Compound	Case	Theory	Remark	Result
the aqueous cleavage of the Sn-O bond of Sn(OH)3-OSi(OH)3 (a cluster model of a silicate of Sn) by F⁻	3 further explicit waters, etchant at 1 mol/L, a path on which the metal first binds the new group	ωB97M-V/SMD//B3LYP-D4	this method missed its lab check; the metal has fewer neighbors than in many solids, so may react far more easily than its film; the metal may hold too few waters; ωB97M-V's barriers on metals are below measured ones; forms with a further bridge, which can be much lower, were left out	gas-phase electronic energy component of the Gibbs free energy of activation at 25 °C -23.1 kJ mol⁻¹; continuum solvation correction ΔΔG_solv to the free-energy barrier at 25 °C 58.7 kJ mol⁻¹; zero-point component ΔE_ZPE of the Gibbs activation energy at 25 °C -1.3 kJ mol⁻¹; thermal enthalpy contribution to the Gibbs free energy of activation at 25 °C -2.2 kJ mol⁻¹; entropic barrier −TΔS‡ at 25 °C 3.6 kJ mol⁻¹
a-HfO2 with an OH site density of 6.7 sites/nm²	reaction [C4H9S]* + MoO2Cl2 → Cl* + [C4H9S]MoO2Cl at a full inhibitor layer of butanethiol (bound by BuSH + OH* → C4H9S* + H2O; 3.3 per nm²), less one molecule per cell,, 1.19 nm² slab cell, gas phase at 10 Pa	transition-state theory on rev-vdW-DF2//r²SCAN+rVV10	not checked against measurements; from a constrained structure, not a true saddle; one patch of a glass that a learned potential made; the constraint may raise the top; with estimated vibrations	log10 of net reaction events per site per second at 250 °C, disregarding competing reactions 4.1; log10 of net reaction events per site per second at 400 °C, disregarding competing reactions 3.5; log10 of net reaction events per site per second at 550 °C, disregarding competing reactions 2.7
clean Mo(110)	reaction Mo(PhEt)2 → Mo(PhEt)* + PhEt* (Mo(PhEt)2 = bis(ethylbenzene)molybdenum) at a full inhibitor layer of butanal (bound by butanal → C4H7O* + ½ H2; 5.9 per nm²), 1.54 nm² slab cell, gas phase at 10 Pa	transition-state theory on r²SCAN+rVV10	not checked against measurements; a surface atom is drawn up, over an unknown barrier; from a constrained structure, not a true saddle; with estimated vibrations	log10(ν / s⁻¹) of the reaction out of the adsorbed state at 250 °C 13.7; log10 of the rate constant from the adsorbed state in s⁻¹ at 250 °C -67.6
a-SiO2 with an OH site density of 4.1 sites/nm²	reaction OctPO3H2 → C8H18O3P* + H* (by O-H scission, opening one of the surface's Si-O bonds; OctPO3H2 = octylphosphonic acid), lateral cell area: 2.90 nm²	r²SCAN+rVV10	this method missed its lab check on barriers; a lower path may exist; one patch of a glass that a learned potential made; the slab has a lower form	surface reaction barrier starting from the adsorbed state 0.66 eV; transition-state level, with the zero of energy at the separated reactants -1.13 eV
ZrO2 (polar orthorhombic, No. 29) doped with Y and Ta on 6.25% and 6.25% of the cation sites respectively	(001) film with εxx = εyy = 0% in the film plane, one Zr28Y2Ta2O64 SQS supercell, homogeneous reversal via space group Pbcm, O atoms traversing the cation planes	LDA	not checked against measurements	energy barrier for polarization reversal 131.0 meV per formula unit; total energy change on polarization reversal with the dopant configuration frozen -0.5 meV per formula unit; c-axis spontaneous polarization, half the polarization change on switching 66.5 μC cm⁻²
amorphous Al2O3 between Pt(111) electrodes	Al atom (bonded to 6 O at 1.86 to 2.12 Å; 3.4 Å into the amorphous Al2O3 from the electrode's outer plane) in a stack	LAK ΔSCF on r²SCAN geometries	atoms' shifts narrowly missed their lab check; one small model of the interface; the oxide's binding energies are probably too high	Al 2p XPS peak position in binding energy (EF = 0, calibrated to one measured peak) 74.38 eV
aqueous cleavage of the Si-O bond of Si(OH)3-OPO(OH)2 (a cluster model of phosphosilicate glass) by HF with H3O⁺	associative reaction path, 1 M etchant as a preformed complex, 3 added explicit waters	r²SCAN-D4/SMD//B3LYP-D4	this method missed its lab check	G(product complex) − G(separated reactants) at 25 °C -31.4 kJ mol⁻¹
surface-bound Ir(CH2CHCH2)(CO)3 on IrSi (011) in the b < a < c axis setting, Si-terminated	-	r²SCAN+rVV10//rev-vdW-DF2	the same calculation in rev-vdW-DF2 missed its lab check on binding energies	free energy of adsorption with harmonic vibrational contributions at 200 °C and 10 Pa -1.88 eV; free energy of adsorption with harmonic vibrational contributions at 300 °C and 10 Pa -1.54 eV; free energy of adsorption with harmonic vibrational contributions at 400 °C and 10 Pa -1.21 eV